DFT results

a-In2O3, In atom (bonded to 5 O; 2.90 Å from the defect) at interstitial H (charge -1; as H on metal; nearest metals In at 1.9 Å, In at 2.0 Å, In at 2.9 Å, In at 3.3 Å and In at 3.4 Å) / HSE06 on r2SCAN geometries (remark: such values missed their lab check, which had only other elements; a learned potential made the glass; the structure isn't a minimum in HSE06; usually not the lowest form at this charge) / quadrupole coupling constant C_Q of ¹¹⁵In: 278 MHz
amorphous oxide of In and Ga in the atomic ratio 1:2, In atom (bonded to 7 O at 2.16 to 2.32 Å), pristine, quenched model 6 / HSE06 on r2SCAN geometries (remark: such values missed their lab check, which had only other elements; a learned potential made the glass) / quadrupole coupling constant C_Q of ¹¹⁵In: -72 MHz
amorphous oxide of In and Zn in the atomic ratio 5:1, In atom (bonded to 5 O; to 6 O without the defect; 2.51 Å from the defect) at an O vacancy holding two H (charge 0; as two H on metals; the missing O was bonded to 2 In and 1 Zn; nearest metals Zn at 2.0 Å, In at 2.2 Å, In at 2.5 Å, Zn at 2.7 Å and In at 3.5 Å) / HSE06 on r2SCAN geometries (remark: such values missed their lab check, which had only other elements; a learned potential made the glass; includes a lasting rearrangement of the glass) / quadrupole coupling constant C_Q of ¹¹⁵In: -279 MHz
amorphous In-Ga-Zn-O (In:Ga:Zn = 4:1:1), In atom (bonded to 5 O; 3.73 Å from the defect) at an O vacancy (charge +2; the missing O was bonded to 4 In; nearest metals In at 2.0 Å, In at 2.3 Å, In at 2.5 Å, In at 2.6 Å and In at 3.1 Å) / LAK on r2SCAN geometries (remark: such values missed their lab check, which had only other elements; a learned potential made the glass; includes a lasting rearrangement of the glass) / quadrupole coupling constant C_Q of ¹¹⁵In: -78 MHz